Calculated properties

Task: estimate the DFT-HSE06 result for neutral antisite Zn on the Te sublattice (site 5 of 6) in monoclinic Cd₄HgZnTe₆ (Cm) (simulation box of 36 atoms).
Answer: theoretical max. energy gap near EF 1.062 eV and theoretical gap between the highest occupied and lowest unoccupied levels 1.062 eV

Task: estimate the DFT-r2SCAN result for the (010) face of orthorhombic Mg₈Au₃Sn₂ (Cmmm) (6.8 Å slab).
Answer: E_surf 0.82 J/m^2

Q: What does DFT-PBEsol give for orthorhombic Tl₂Pd₃Se₄ (Fmmm)?
A: The frequency of the lowest Γ-point optical mode (negative values denote imaginary frequencies) is 11.65 cm-1.

Q: What does r2SCAN+D3(BJ) give for a sheet of LuScS2Br2 (remark: doubtful)?
A: The IP is 7.07 eV.